Within rev-vdW-DF2, the band of the torsion of OH bonded to Si (one mode per cell) at the reacting site before the step O-Mo(NMe2)3* → O-MoH(NMe2)2* + MeN=CH2 (earlier: Mo(NMe2)4 binds at O-H and loses NMe2 as HNMe2) on α-cristobalite SiO2(101) with 4.9 single silanols per nm² (1.6 nm² cell) (remark: not checked against measurements) is found to have an IIR per cell (E ⊥ surface) of 5.7 km/mol.
Within PBEsol, the band of the wag of NH2 bonded to Si (the lower in wavenumber of 2 such; one mode per cell) at the reacting site after the step N-H* + SiMe3(NMe2) → N-SiMe3* + HNMe2 on Si(100)-(2×1), with one NH2 and one H on each dimer, and every NH2 on the same side of the row (1.2 nm² cell) (remark: not checked against measurements; the product may have lower forms) is found to have an IIR per cell (E ⊥ surface) of 13 km/mol.
Within rev-vdW-DF2, the band of the wag of NH2 bonded to Hf and Si (one mode per cell) at the reacting site before the step N-Hf(NH2)(NEtMe)2* + NH3 → N-Hf(NH2)2(NEtMe)* + HNEtMe (earlier: Hf(NEtMe)4 binds at N-H and loses NEtMe as HNEtMe, then NH3 replaces the grafted group's NEtMe with NH2, releasing HNEtMe) on (0001) face of beta-Si3N4 carrying 6.0 NH2 sites and 6.0 NH sites per nm² (1.5 nm² supercell) (remark: not checked against measurements) is found to have an IIR per cell (E ⊥ surface) of 39 km/mol.
Within r2SCAN+rVV10, the band of the antisymmetric deformation of CH3 bonded to Si (mixed with the umbrella of CH3 bonded to N; the higher in wavenumber of 2 such; 3 modes per cell) at the reacting site after the step SiMe3* → SiMe2* + Me* (earlier: SiMe3(NMe2) dissociates at its bond to NMe2) on clean (0001) surface of ruthenium (1.0 nm² supercell) (remark: not checked against measurements; the product may have lower forms) is found to have an IIR per cell (E ⊥ surface) of 0.4 km/mol.